Calculated properties

NaPb2PuCl8 (P2/m) | r2SCAN+U | computed least direct gap 2.02 eV | computed band gap with spin-orbit coupling 1.77 eV
Ga1 Li1 Po2 (No. 122) | r2SCAN+rVV10 | energy of formation -0.48 eV/atom
Ga2 U1 (No. 191) | r²SCAN | states at Fermi level with spin-orbit coupling 0.69 per eV per atom
Cs3PtP2 (C2/c) | r2SCAN+rVV10 | width of hyperbolic range 0.68 eV | mean interband ε2 from 800 to 2500 nm 1.6
C6H12O4S (P21) | r2SCAN+rVV10 | energy above hull 159 meV/atom | cohesive energy 4.31 eV/atom | density 1.67 g/cm³
La6CoSn2S14 (P3) | r²SCAN | net moment 0.13 μB/atom
Cu2 Pd5 Sb1 Sr2 (No. 127) | r²SCAN | nearest neighbours (Pd–Cu) 2.56 Å | nearest neighbours (Sr–Cu) 2.80 Å | nearest neighbours (Pd–Sb) 2.87 Å
Pa1 Rb1 S2 Se1 (No. 123) | HSE | computed band gap 1.86 eV
Al1 Na1 P1 (No. 12) | r²SCAN | nearest neighbours (Al–P) 2.42 Å | nearest neighbours (Na–P) 2.89 Å
ordered Sr0.5Ca0.5NiAs (No. 164) | r²SCAN | absorption of a small sphere in water (400 to 700 nm) 31 μm²/μm³ | absorption of a small sphere in water (700 to 1350 nm) 6.3 μm²/μm³
F1 H6 N2 Tl1 (No. 15) | r2SCAN+rVV10 | distance to the next valence band 0.46 eV
Cs2 F6 Rb3 Tl1 (No. 12) | r²SCAN | electron mass (along b) 0.43 m_e | electron mass (at 4° from the normal to the ab plane) 6.6 m_e | electron mass (at 4° from a) 18 m_e